First-principles data

Within r²SCAN-D4//ωB97X-D3(BJ), the gas-phase dissociative electron attachment e⁻ + 1-C6H12 → CH3CH2CH2CHCHCH2⁻ + H (parent molecule: 1-hexene) (remark: not checked against measurements) is found to have a thermochemical onset at 0 K of 2.88 eV.
Within rev-vdW-DF2//r²SCAN+rVV10, the etch step (*O)2SiF2 + CF4(g) → (*O)SiF3 + *OCF3 (CF4 breaking the Si-O back bond; once the site has reacted with 1 HF) on amorphous SiO2 with 4.1 OH per nm² (at the Si that starts bonded to F at 1.57, F at 1.58, O at 1.60 and O at 1.61 Å, whose 1.61 Å bond breaks, 1.45 nm² cell) (remark: r2SCAN+rVV10 missed its lab check on barriers; one patch of a glass that a learned potential made; one site of one small amorphous model; the surface is metastable, as it has a lower form) is found to have an activation energy from the adsorbed state of 2.79 eV, an ETS (relative to separated reactants) of 2.56 eV, an energy barrier for the reverse reaction of 2.92 eV and an effective barrier (largest energy rise from an earlier to a later state along the pathway) of 2.79 eV.